DFT results

formula	symmetry	system	theory	remark	calculated band gap [eV]	measured
tetragonal Rh2AgGa2	P4/mbm	(100) facet, 7.1-Å-thick slab	HSEsol	-	0.00	-
orthorhombic CsTl2NbTe2Se2	Fmm2	-	SOGGA11-X	-	3.49	-
orthorhombic RbBa2TaO5	Immm	(100) facet, 8.1-Å-thick slab	HSE06	-	3.45	-
orthorhombic La2OSe2	Cmc21	(110) facet, 16.1-Å-thick slab	HISS	-	2.52	-
monoclinic KMnCl3	P21/m	(010) facet, 7.8-Å-thick slab	HSE06	not the ground state	5.26	-
tetragonal Y4SiSe3	I4/mmm	-	HSE06	-	0.00	-
rhombohedral Cs3Ag3As2	R-3m	-	HSE06	-	2.08	-
MnCu2Al Heusler alloy	-	(110) facet, 6.2-Å-thick slab	HSE06	-	0.00	bulk MnCu2Al (Heusler, Fm-3m): band gap 0 eV (metallic, no gap)
tetragonal MnAuZn2	I-4m2	(100) facet, 8.0-Å-thick slab	PBEsol+DMFT	-	0.00	-
rhombohedral YZrP2	R-3m	(10-10) facet, 6.6-Å-thick slab	rMS-RPBEl	-	0.00	-
orthorhombic Ta5Ru6Cu	Immm	(001) facet, 13.1-Å-thick slab	r2SCAN	-	0.00	-
tetragonal CaCu4Zn4	I4/m	-	PBEsol+D3(BJ)	-	0.00	-
tetragonal ZrNbN	P4/nmm	(100) facet, 6.6-Å-thick slab	HSE06	-	0.00	-
tetragonal Ag5Cu	P4/mmm	(110) facet, 8.1-Å-thick slab	HSE06	-	0.00	-
Pd2CuIn	I4/mmm	-	r²SCAN+SOC	-	0.00	-
orthorhombic Pd8AuSn2	Immm	(001) facet, 12.0-Å-thick slab	SG4	-	0.00	-
CaLaCo4P4	P4/mmm	(101) surface, 10.6 Å film	PBEsol+DMFT	-	0.00	-
monoclinic FePTe	P21/c	(001) facet, 5.5-Å-thick slab	HSE06	-	0.00	-
tetragonal Rb2PdI6	I4/m	(101) facet, 12.7-Å-thick slab	HSE06	-	1.09	-
tetragonal NbNiAl2	P4/mmm	(110) facet, 10.1-Å-thick slab	HSE06	-	0.00	-
tetragonal Mg2NbPd3	P4/mmm	(101) facet, 8.5-Å-thick slab	r2SCAN	-	0.00	-
trigonal MgYAl4	P-3m1	(10-10) facet, 4.8-Å-thick slab	HSE06	-	0.00	-
rhombohedral MgMn2F6	R-3	(0001) facet, 10.1-Å-thick slab	PBEsol+DMFT	-	7.04	-
rhombohedral RhMn3Te8	R-3m	isolated sheet, 2-layer slab	PBEsol	-	0.00	-